DFT results

r2SCAN meta-GGA run on TaNbMn2Ni4 (P4/mmm), -0.5% uniaxial strain along [001] finished: magnetic moment = 0.71 μ_B/atom
MS2 run on tetragonal magnesium hafnate (P4mm) finished: average volume per atom = 13.5 Å3/atom